First-principles data

| Compound | Method | Remark | Thermochemical threshold energy at 0 K [eV] |
|---|---|---|---|
| electron-induced dipolar dissociation of gaseous CoOCl₂ into Cl⁻ and CoOCl⁺ | PBE0-D3(BJ)//ωB97X-D3(BJ) | not checked against measurements; a ground state's spin is unsure | 9.27 |